At the rev-vdW-DF2 level, O2 adsorbed on Co(0001) (remark: some starts fell apart, so it may be short-lived) shows a nearest-neighbour O_ads–Co_surf distance of 1.95 Å and an intramolecular O–O bond length of the adsorbed species of 1.34 Å.